1. Sr2NiScPO3 (P4/nmm): r2SCAN Sc NQCC (absolute value) 34.1 MHz, Sc NQR frequency ν_NQR (highest line) 7.31 MHz, EFG V_zz (P) 0.45 ×10²¹ V/m², P-site field-gradient asymmetry parameter 0.00
2. C17H11BrN2 (P-1, triclinic): r2SCAN+rVV10 effective hole mass 15° away from the [111] direction 3.5 m_e, effective hole mass 10° away from the [1−10] direction 6.2 m_e, hole effective mass at 17° from the normal to the ab plane 8.0 m_e
3. La2Mn2O7 (Fd-3m, cubic): r2SCAN+U energy separation between the spin-up and spin-down valence band maxima 0.11 eV, width of the fully spin-polarized energy window above the CBM 1.75 eV
4. L10 PdAu (P4/mmm, tetragonal): r2SCAN resistivity–mean free path product along the worst axis 12.7 ×10⁻¹⁶ Ω m²